{"compound": "Pca2₁ Hf0.5Zr0.5O2 with 6.25% Si on the cation sites", "system": "(111) layer under equibiaxial strain of 0%, one Hf15Zr15Si2O64 special quasi-random cell, domain-wall-free switching with interchange of spacer and polar sublayers", "method": "r²SCAN", "remark": "not checked against measurements; another path to the same state is lower", "energy barrier for polarization reversal [meV per formula unit]": 29.6}